First-principles data

Within r2SCAN with HSE06 band edges, the Ba self-interstitial in h-barium titanate (remark: The perfect crystal gains by a distortion that a defect or a carrier set off in another calculation, so it is probably unstable at 0 K, and these numbers are for the undistorted form) is found to have a number of unpaired electrons per defect of charge +2 of 0.00 and a number of unpaired electrons per defect of charge +1 of 1.

Sc on Mg's site in CsMgH3 [R-3m] (site 6c at 0 0 0.38) was studied in r2SCAN with HSE06 band edges, where its number of unpaired electrons per defect of charge +1 equals 0.00 and its number of unpaired electrons per defect of charge 0 equals 1.